Simulation summary

| Compound | Case | Method | Remark | Result |
|---|---|---|---|---|
| α-cristobalite SiO₂(101) surface with a single-silanol density of 4.9 nm⁻² | reaction O-GaEt2* → O-GaHEt* + CH2=CH2 (β-hydride elimination; following O-H* + GaEt3 → O-GaEt2* + C2H6; the grafted Ga is bonded to one O and one OH of the surface), 1.63 nm² supercell | RPBE//r2SCAN+rVV10 | not checked against measurements | forward reaction barrier, Ea,fwd 1.80 eV; reverse reaction barrier relative to the adsorbed product state 0.69 eV |
| buckled-dimer p(2×2) phase of the pristine Si(100) surface | etch step SOCl2(g) → Cl (on 1 Si) + SOCl (on 1 Si) (SOCl2 breaking its S-Cl bond), cell area 1.18 nm² | r2SCAN+rVV10 | not checked against measurements; no saddle was found; the barrier from the intact adsorbed state is unknown | barrier height above the first point on the reaction path 0.00 eV |